Calculated properties

| formula | method | remark | lg(k_des/s⁻¹) at T = 200 °C | lg(k_des/s⁻¹) at T = 300 °C | lg(k_des/s⁻¹) at T = 400 °C |
|---|---|---|---|---|---|
| CF2O on Mo(110) | detailed balance with unit sticking on rev-vdW-DF2 | this method missed its lab check on binding energies; some starts fell apart, so it may be short-lived | 1.8 | 4.4 | 6.1 |